Computed values

| Formula | Space group | Theory | Shear modulus [GPa] | Young's modulus [GPa] | Poisson ratio | Density [g/cm³] | Hydrostatic bulk modulus [GPa] | Universal anisotropy index |
|---|---|---|---|---|---|---|---|---|
| cubic SnHg$_6$P$_4$Cl$_6$ | P2$_1$3 | r2SCAN | 18.5 | 49.0 | 0.32 | 6.42 | 46.1 | 0.50 |
| rhombohedral RhFeSr$_3$O$_6$ | R$\bar{3}$c | r²SCAN+U | 68.0 | 173 | 0.27 | 5.88 | 126 | 0.25 |
| trigonal GaInTe | P3m1 | r²SCAN+rVV10 | 21.2 | 53.1 | 0.25 | 6.45 | 34.3 | 2.6 |
| TiSn(PO4)2 | P21/m | r2SCAN | 25.8 | 66.5 | 0.29 | 3.67 | 43.0 | 3.2 |
| YZn11Al | C2/m | r2SCAN | 63.0 | 154 | 0.23 | 6.98 | 93.1 | 0.22 |
| triclinic InAu$_2$SbSe$_4$ | P1 | r²SCAN+rVV10 | 7.4 | 20.2 | 0.36 | 6.98 | 21.2 | 6.9 |
| orthorhombic Pd$_2$V$_3$Ti$_3$ | Pmm2 | r2SCAN | 72.0 | 187 | 0.30 | 7.10 | 154 | 0.14 |
| orthorhombic ZnCa$_2$Sb$_2$ | Ibam | r²SCAN+rVV10 | 23.3 | 59.9 | 0.28 | 4.63 | 46.2 | 0.15 |
| ZnBeSe2 | Pmn21 | r2SCAN | 40.7 | 103 | 0.26 | 4.87 | 71.3 | 0.55 |
| tetragonal IrCoTi$_2$Y | I4mm | r2SCAN | 42.1 | 115 | 0.36 | 8.09 | 141 | 0.43 |
| monoclinic Nb$_5$TiC$_5$ | C2/m | r2SCAN | 170 | 422 | 0.24 | 7.26 | 269 | 0.18 |
| orthorhombic Pd$_5$CaAs$_2$ | Immm | r2SCAN | 32.2 | 88.6 | 0.38 | 8.57 | 117 | 0.88 |